r2SCAN+rVV10 predicts that centrosymmetric orthorhombic (Pbcn) HfO2 with Be dopants on 6.25% of the metal sites and dopant-compensating vacancies on 3.12% of the O sites (zero external stress, random alloy modelled by one Hf30Be2O62 SQS) has an effective coordination of Be atoms of 3.0, a d_mean(Be), bond length of 1.564 angstrom, an effective coordination of Hf atoms of 5.7, a d_mean(Hf), bond length of 2.076 angstrom, an effective coordination of O atoms of 2.7 and a d_mean(O), bond length of 2.028 angstrom.